Calculated properties

r²SCAN predicts that zinc at the Σ7 (321)[-111] symmetric tilt grain boundary in fcc iridium (solute swapped for an Ir atom 3.5 Å from the plane of the boundary, one per 0.83 nm² of boundary area) (remark: this method missed its lab check) has a solute binding energy relative to a substitutional site in bulk Ir, negative if bound of -0.14 eV.